Simulation summary

formula & symmetry & method & result \\
\hline
Ca$_{7}$CuV$_{8}$O$_{16}$ & C2, monoclinic & DFT-HSE06 & volume per atom 11.3 A^3/atom \\
HfNi$_{2}$Si$_{2}$ & I4/mmm, tetragonal & DFT-r2SCAN & lowest energy change on exchanging the positions of two dissimilar atoms 2.08 eV \\